{"formula": "Ga3CoSc3Ge2", "sg": "P-62m, No. 189", "xc": "PBEsol", "compression modulus [GPa]": 108}